First-principles data

PBEsol gives a (100) slab of ZrWTe8 (P422) (13.0-Å-thick slab) an average nearest-neighbor distance of 2.837 Å, a distance between the top and bottom atomic planes of the slab of 10.61 Å and a minimum distance between any two atoms of 2.800 Å. PBE predicts that a (11-20) slab of WC-type molybdenum phosphide (8.1-Å-thick slab) has an average nearest-neighbor distance of 2.422 Å, a distance between the top and bottom atomic planes of the slab of 6.751 Å and a minimum distance between any two atoms of 2.390 Å. PBE gives a (11-20) slab of Ta2AsP (P-6m2) (10.1-Å-thick slab) an average nearest-neighbor distance of 2.528 Å, a distance between the top and bottom atomic planes of the slab of 9.105 Å and a minimum distance between any two atoms of 2.464 Å. PBE predicts that a (11-20) slab of B2PSb (P3m1) (3.5-Å-thick slab) has an average nearest-neighbor distance of 1.937 Å, a distance between the top and bottom atomic planes of the slab of 2.369 Å and a minimum distance between any two atoms of 1.848 Å. PBEsol predicts that the (010) surface of NaLiSb2Se4 (Cm) (14.3 Å film) has an average nearest-neighbor distance of 2.627 Å, a distance between the top and bottom atomic planes of the slab of 11.99 Å and a minimum distance between any two atoms of 2.496 Å. PBE predicts that the (11-20) surface of theta-TaN (P-6m2) (8.9 Å film) has an average nearest-neighbor distance of 2.163 Å, a distance between the top and bottom atomic planes of the slab of 7.203 Å and a minimum distance between any two atoms of 2.067 Å. PBEsol predicts that a (11-20) slab of GdZnSi (P-6m2) (8.2-Å-thick slab) has an average nearest-neighbor distance of 2.581 Å, a distance between the top and bottom atomic planes of the slab of 6.347 Å and a minimum distance between any two atoms of 2.352 Å. PBE gives a (100) slab of CrGeTe2 (Pnnm) (6.8-Å-thick slab) an average nearest-neighbor distance of 2.739 Å, a distance between the top and bottom atomic planes of the slab of 6.333 Å and a minimum distance between any two atoms of 2.724 Å.